Computed values

r²SCAN run on BeZnSi2As4 (C2, No. 5) finished: harmonic mean of the directional hole effective masses = 0.235 m_0, total-energy difference E − E(ordered I-4) = 0.218 meV per atom
GGA-PBEsol run on Ca2CdPSb (Cmc21, No. 36), under uniaxial strain of -0.5% in the [100] direction finished: cell volume per atom = 25.9 Å3/atom